Calculated properties

PBEsol gives LiRhSe2 [P-3m1, #164] (at p = 16 GPa) a mean atomic volume of 14.6 Å3/atom.

MACE-MPA-0 (machine-learned potential) gives Zr2Rh4NiPd [Cmmm, #65] a mean atomic volume of 15.5 Å3/atom.

r²SCAN predicts that In3Al2N4Sb [R3m] (at 4.5 GPa) has a mean atomic volume of 16.0 Å3/atom.

PBEsol+D3(BJ) gives MgTl2P2 [P63/mmc] a mean atomic volume of 22.6 Å3/atom.

r²SCAN-L predicts that Mo3IrN [Pm-3m] has a mean atomic volume of 13.6 Å3/atom.

HSE06+D3 gives HfSn2Se6 [R-3] (+1% biaxial strain in the (0001) plane) a mean atomic volume of 27.1 Å3/atom.

PBEsol gives IrRu5 [Cmmm] (-2% biaxial strain in the (001) plane) a mean atomic volume of 13.2 Å3/atom.

r²SCAN+rVV10 gives CH3SiNO [Pnma, #62] a mean atomic volume of 12.0 Å3/atom.